Computed values

compound	theory	remark	result
Σ19 (116)[1-10] symmetric tilt grain boundary in CsCl-type RuAl	r²SCAN	-	minimum Al-Al internuclear distance 2.67 Å; minimum Al-Ru internuclear distance 2.38 Å; minimum Ru-Ru internuclear distance 2.54 Å
Σ3 (552)/(112)[1-10] asymmetric tilt grain boundary of CsCl-structured RhAl	r²SCAN	-	minimum Al-Al internuclear distance 2.41 Å; minimum Al-Rh internuclear distance 2.40 Å; minimum Rh-Rh internuclear distance 2.85 Å
Σ19 (532)[-111] symmetric tilt grain boundary in fcc Al	r²SCAN	-	minimum Al-Al internuclear distance 2.56 Å
Σ19 (116)[1-10] symmetric tilt grain boundary in CsCl-type IrAl	r²SCAN	-	minimum Al-Al internuclear distance 2.62 Å; minimum Al-Ir internuclear distance 2.43 Å; minimum Ir-Ir internuclear distance 2.74 Å
Σ77 (8-23)[11-2] symmetric tilt grain boundary in CsCl-type NiAl	r²SCAN	-	minimum Al-Al internuclear distance 2.68 Å; minimum Al-Ni internuclear distance 2.27 Å; minimum Ni-Ni internuclear distance 2.34 Å
(323) twin boundary in θ-CuAl2	r²SCAN	may include another fault beside the boundary	minimum Al-Al internuclear distance 2.60 Å; minimum Al-Cu internuclear distance 2.43 Å; minimum Cu-Cu internuclear distance 2.39 Å